First-principles data

Compound & Symmetry & Case & Method & Remark & Result \\
\hline
yttrium platinum telluride Y₄PtTe₃ & Cmmm, #65 & - & DFT-PBEsol & - & DOS near EF (about ±0.2 eV) 0.590 states/eV per atom \\
In2Al5P3As4 & R3m & at 4 GPa & DFT-PBEsol & - & volume per atom 22.1 A^3/atom \\
barium strontium zinc chloride Ba₃SrZn₃Cl₁₄ & P31m, #157 & - & DFT-r2SCAN & doubtful & directionally averaged hole effective mass (harmonic mean) 2.268 m₀ \\
Al₅As₂In₂P₅ & R3m, #160 & - & DFT-r2SCAN & - & me* 0.36 m₀ \\